DFT results

Cs₄C₅O₁₁(CO₃) [P1, No. 1] by r2SCAN → formation enthalpy -1.6 eV per atom